Computed values

[optB88-vdW//rev-vdW-DF2] NiI₂ on the Al-terminated (101̄1) surface of Ni₂Al₃ (remark: the same calculation in rev-vdW-DF2 missed its lab check on binding energies): ΔG_ads (harmonic approximation, 200 °C, 10 Pa) = -4.25 eV, ΔG_ads (harmonic approximation, 300 °C, 10 Pa) = -3.98 eV, ΔG_ads (harmonic approximation, 400 °C, 10 Pa) = -3.71 eV
[r2SCAN+rVV10//rev-vdW-DF2] CH₃CHNCH₃ on the Al-terminated (100) surface of NiAl (remark: the same calculation in rev-vdW-DF2 missed its lab check on binding energies): ΔG_ads (harmonic approximation, 200 °C, 10 Pa) = -1.26 eV, ΔG_ads (harmonic approximation, 300 °C, 10 Pa) = -0.98 eV, ΔG_ads (harmonic approximation, 400 °C, 10 Pa) = -0.70 eV
[optB88-vdW//rev-vdW-DF2] Al(C₂H₅)₂I adsorbed on Al/Cu-terminated η2-CuAl(001) (axes b < c < a) (remark: the same calculation in rev-vdW-DF2 missed its lab check on binding energies): ΔG_ads (harmonic approximation, 200 °C, 10 Pa) = -0.58 eV, ΔG_ads (harmonic approximation, 300 °C, 10 Pa) = -0.30 eV, ΔG_ads (harmonic approximation, 400 °C, 10 Pa) = -0.02 eV
[RPBE//rev-vdW-DF2] Al(MeCp)I2 adsorbed on Al-terminated D023-ZrAl3(110) (remark: the same calculation in rev-vdW-DF2 missed its lab check on binding energies; some starts fell apart, so it may be short-lived): ΔG_ads (harmonic approximation, 200 °C, 10 Pa) = 0.41 eV, ΔG_ads (harmonic approximation, 300 °C, 10 Pa) = 0.70 eV, ΔG_ads (harmonic approximation, 400 °C, 10 Pa) = 0.98 eV
[r2SCAN+rVV10//rev-vdW-DF2] Cu(iPr-amd) adsorbed on Al/Cu-terminated θ-CuAl2(101), iPr-amd: N,N'-diisopropylacetamidinate (remark: the same calculation in rev-vdW-DF2 missed its lab check on binding energies): ΔG_ads (harmonic approximation, 200 °C, 10 Pa) = -3.50 eV, ΔG_ads (harmonic approximation, 300 °C, 10 Pa) = -3.17 eV, ΔG_ads (harmonic approximation, 400 °C, 10 Pa) = -2.85 eV
[rev-vdW-DF2] Al(CH₃)F₂ adsorbed on the Pt (111) facet (remark: this method missed its lab check on binding energies; a bond is so stretched that an adsorbate may be little more than its pieces): ΔG_ads (harmonic approximation, 200 °C, 10 Pa) = -0.45 eV, ΔG_ads (harmonic approximation, 300 °C, 10 Pa) = -0.19 eV, ΔG_ads (harmonic approximation, 400 °C, 10 Pa) = 0.06 eV